RhPd, (110) film, about 8 Å thick ({100} on the underlying cubic axes), with Ag for the outermost Pd by PBEsol -> density of states within about 0.2 eV of the Fermi energy 1.673 states/eV per atom
(100) rutile WO₂ surface, 12.5 Å slab by PBEsol -> density of states within about 0.2 eV of the Fermi energy 0.289 states/eV per atom
(001) MoPt2-type VPt₂ surface, 16.8 Å slab by PBE -> density of states within about 0.2 eV of the Fermi energy 1.058 states/eV per atom
Mn2ZnAl in P4/mmm by PBE -> density of states within about 0.2 eV of the Fermi energy 0.676 states/eV per atom, average Fermi velocity 3.759 10⁵ m/s, spin polarization around the Fermi energy -46.59 %, maximum spin magnetic moment on a single atom 2.522 Bohr magnetons
(111) L12 Pt₃Zn surface in Pm-3m, 4.5 Å slab by PBEsol -> density of states within about 0.2 eV of the Fermi energy 1.065 states/eV per atom
(010) W₅Mo surface in Cmmm, 9.0 Å slab by rSCAN -> density of states within about 0.2 eV of the Fermi energy 0.638 states/eV per atom
(10-11) hexagonal NbB₂ surface, 4.2 Å slab by r2SCAN -> density of states within about 0.2 eV of the Fermi energy 0.258 states/eV per atom
(110) rock-salt TiN surface in Fm-3m, 7.4 Å slab by vdW-DF -> density of states within about 0.2 eV of the Fermi energy 0.516 states/eV per atom
tetragonal WSi2 in I4/mmm, (101) surface, 5.9 Å film by PBEsol -> density of states within about 0.2 eV of the Fermi energy 0.646 states/eV per atom
(001) Au surface in Fm-3m, 12.5 Å slab by LDA -> density of states within about 0.2 eV of the Fermi energy 0.330 states/eV per atom
Bh-ordered CoPt by PBEsol -> density of states within about 0.2 eV of the Fermi energy 0.993 states/eV per atom, average Fermi velocity 3.667 10⁵ m/s, spin polarization around the Fermi energy -64.10 %, G_VRH 108.8 GPa, E_VRH 285.9 GPa, stiffness matrix element C11 425.2 GPa [lab value: CoPt (phase not stated): Young's modulus 196.13 GPa (tempered after quenching, partly ordered)]
NbSe₂ in P6₃/mmc, two-dimensional structure, layer count 1 by PBE -> density of states within about 0.2 eV of the Fermi energy 0.872 states/eV per atom
(10-10) CrMnSe₂ surface in P-3m1, 6.6 Å slab by PBE (remark: not the ground state) -> density of states within about 0.2 eV of the Fermi energy 0.594 states/eV per atom, spin polarization around the Fermi energy -2.31 %, maximum spin magnetic moment on a single atom 3.979 Bohr magnetons
CaBi₂ in Cmcm by AM05 (remark: doubtful) -> density of states within about 0.2 eV of the Fermi energy 0.392 states/eV per atom
Co in Fm-3m, (110) surface, 9.8 Å film by PBE (remark: doubtful) -> density of states within about 0.2 eV of the Fermi energy 2.683 states/eV per atom
(11-20) omega-phase Ti surface, 11.4 Å slab by LDA -> density of states within about 0.2 eV of the Fermi energy 1.505 states/eV per atom